Computed values

Be2CdSSe2 (space group Cmc21); PBEsol; compression modulus: 73 GPa
Cr2NiPtN (space group P4/mmm); HSE06; average volume per atom: 12.4 Å³/atom
CsNaLiTaS4 (space group I-4), at 3 GPa; HSE06; computed bandgap: 3.54 eV
FrRb3TeSe (space group I212121); HSE03; computed bandgap: 2.13 eV
LiVF6 (space group Fm-3m); PBEsol (remark: without LO-TO splitting); highest optical phonon frequency at Γ: 677 1/cm
Pb4Sn2SeSTe4 (space group C2); HSE06 (remark: doubtful: the cell and its end members may not have kept one structure); ΔE_mix vs. Imm2 Pb2SnSeTe2 and Imm2 Pb2SnSTe2: 0.015 meV atom⁻¹
cristobalite-type PNO (space group I212121), +1.6% uniaxial strain along [100]; HSE06; computed bandgap: 6.77 eV
SrYAuS3 (space group Cmcm); MACE-MPA-0 (machine-learned potential); wavenumber of the lowest-lying optical phonon at the Brillouin zone centre (negative if imaginary): 22.58 1/cm